amorphous SiO2 with 4.1 OH per nm², 1-octanethiol adsorbed, 2.90 nm² cell
functional: rev-vdW-DF2//r2SCAN+rVV10
remark: not checked against measurements; one patch of a glass that a learned potential made; the slab has a lower form
ΔE_ads for the molecularly adsorbed state (negative = stable): -1.00 eV

bare tungsten(110), NH3 adsorbed on a full inhibitor layer of acetic acid (bound by AcOH → C2H3O2* + ½ H2; 7.4 per nm²), 1.48 nm² surface unit cell
functional: RPBE//r2SCAN+rVV10
remark: r2SCAN+rVV10 missed its lab check on layers' densities and losses
ΔE_ads for the molecularly adsorbed state (negative = stable): 0.05 eV

bare TiN(100), MoOF4 adsorbed, 1.16 nm² cell
functional: RPBE//r2SCAN+rVV10
remark: not checked against measurements
ΔE_ads for the molecularly adsorbed state (negative = stable): -2.81 eV

bare Cu(111), bis(ethylcyclopentadienyl)ruthenium adsorbed on a full inhibitor layer of acetic acid (bound by AcOH → C2H3O2* + ½ H2; 6.7 per nm²), less one molecule per cell,, 1.48 nm² cell
functional: rev-vdW-DF2//r2SCAN+rVV10
remark: not checked against measurements
ΔE_ads for the molecularly adsorbed state (negative = stable): -0.59 eV

OH-terminated amorphous TiO2 (4.1 OH nm⁻²), tetrakis(dimethylamido)hafnium adsorbed on a full inhibitor layer of bis(dimethylamino)dimethylsilane (bound by SiMe2(NMe2)2 + H* → SiC4H12N* + C2H7N; 2.0 per nm²), 1.46 nm² surface unit cell
functional: r2SCAN+rVV10
remark: not checked against measurements; one patch of a glass that a learned potential made
ΔE_ads for the molecularly adsorbed state (negative = stable): -0.88 eV

Cu2O(100) with 5.6 bridging OH per nm² (a model of copper's native oxide), carrying the product of O-H* + MoCl5 → O-MoCl4* + HCl, H2 adsorbed, 1.43 nm² cell
functional: HSE06-D3(BJ)//r2SCAN+rVV10
remark: not checked against measurements; its electronic state is in doubt
ΔE_ads for the molecularly adsorbed state (negative = stable): -0.10 eV

OH-terminated amorphous Al2O3 (7.2 OH nm⁻²), Mo(CO)6 adsorbed on a full inhibitor layer of 1-octanethiol (bound by OctSH + OH* → C8H17S* + H2O; 4.5 per nm²), 1.11 nm² surface unit cell
functional: rev-vdW-DF2//r2SCAN+rVV10
remark: not checked against measurements; one patch of a glass that a learned potential made; the slab has a lower form
ΔE_ads for the molecularly adsorbed state (negative = stable): -0.35 eV

amorphous HfO2 with 6.7 OH per nm², carrying the product of O-H* + Ru(EtCp)2 → O-Ru(EtCp)* + EtCpH, H2 adsorbed, 1.19 nm² cell
functional: ωB97M-V//r2SCAN+rVV10
remark: not checked against measurements; one patch of a glass that a learned potential made; the adsorbed molecule has a nearly broken bond; the reference surface relaxed to a lower form
ΔE_ads for the molecularly adsorbed state (negative = stable): -0.26 eV

amorphous WO3 with 4.1 OH/nm² (model of the native oxide on W), bis(tert-butylimido)bis(dimethylamido)molybdenum adsorbed, 1.46 nm² surface unit cell
functional: optB88-vdW//r2SCAN+rVV10
remark: not checked against measurements; one patch of a glass that a learned potential made
ΔE_ads for the molecularly adsorbed state (negative = stable): -1.69 eV

amorphous Si3N4 film surface with NH2 and NH site densities of 4.3 and 4.3 nm⁻², respectively, isopropanol adsorbed, 1.16 nm² surface unit cell
functional: optB88-vdW//r2SCAN+rVV10
remark: not checked against measurements; one patch of a glass that a learned potential made; the slab has a lower form
ΔE_ads for the molecularly adsorbed state (negative = stable): -0.95 eV

hydroxylated m-ZrO2(-111), bridging OH coverage 4.5 nm⁻², dichlorobis(cyclopentadienyl)hafnium adsorbed, 1.33 nm² surface unit cell
functional: r2SCAN+rVV10
remark: not checked against measurements; includes a rearrangement of the surface
ΔE_ads for the molecularly adsorbed state (negative = stable): -1.60 eV

bare platinum(111), MoCl5 adsorbed on a full inhibitor layer of bis(dimethylamino)dimethylsilane (bound by SiMe2(NMe2)2 → SiC6H17N2* + ½ H2; 1.2 per nm²), less one molecule per cell,, 1.67 nm² surface unit cell
functional: r2SCAN+rVV10
remark: not checked against measurements
ΔE_ads for the molecularly adsorbed state (negative = stable): -3.62 eV

Si(100)-(2×1), with one H on each dimer atom, trichloro(cyclopentadienyl)hafnium adsorbed, 1.18 nm² cell
functional: r2SCAN+rVV10
remark: not checked against measurements
ΔE_ads for the molecularly adsorbed state (negative = stable): -0.47 eV

bare cobalt(0001), MoO2Cl2 adsorbed on a full inhibitor layer of acetic acid (bound by AcOH → C2H3O2* + ½ H2; 6.8 per nm²), 1.47 nm² surface unit cell
functional: optB88-vdW//r2SCAN+rVV10
remark: not checked against measurements; the adsorbed precursor is ionized, so this holds only at about one per cell
ΔE_ads for the molecularly adsorbed state (negative = stable): -0.74 eV

bare ruthenium(0001), (2,4-dimethylpentadienyl)(ethylcyclopentadienyl)ruthenium adsorbed on a full inhibitor layer of acetic acid (bound by AcOH → C2H3O2* + ½ H2; 7.6 per nm²), less one molecule per cell,, 1.57 nm² surface unit cell
functional: rev-vdW-DF2//r2SCAN+rVV10
remark: not checked against measurements
ΔE_ads for the molecularly adsorbed state (negative = stable): -0.46 eV

clean NiAl(110), Mo(CO)6 adsorbed, 0.92 nm² surface unit cell
functional: RPBE//r2SCAN+rVV10
remark: not checked against measurements
ΔE_ads for the molecularly adsorbed state (negative = stable): 1.43 eV